DFT results

Ba3HfTi2O9 (space group P-3m1)
functional: LDA+U
highest phonon frequency at q = 0 for the cell used in the calculation: 800.9 cm^-1

Ba2SrCu6Ga3 (space group C2/m)
functional: HSE06
highest phonon frequency at q = 0 for the cell used in the calculation: 207.3 cm^-1